First-principles data

Q: What does DFT-PBEsol give for Ge3 Pd1 Pt3 Si1 (Pm)?
A: The average distance from the Pt site to its 10 nearest neighbors is 2.710 Å.